Formula	System	Method	Remark	Binding energy E_b of the zinc 2p3/2 level with respect to the vacuum level of the surface without adsorbates (calibrated to one measured line) [eV]
ZnO(10-10) (wurtzite), fluorinated, 11.9 F per square nanometre	surface Zn atom (bonded to 3 F and O, and to Cl of the adsorbate; 1.3 Å below the adsorbate-free surface's top heavy atom) beside reacted TaCl5 (split into Cl4Ta (on F, O and Zn) and Cl (on Zn)), coverage 0.75 per nm²	HSE06 ΔSCF on r2SCAN+rVV10 geometries	its lab check passed, but had no case like this; the surface is metastable, as it has a lower form; its calibration, in a metal, may not carry over; other products may be lower	1028.76